DFT results

[HSE06] Nb2CrW2 in C2/m: density of states within about 0.4 eV of the Fermi energy = 0.476 states/eV per atom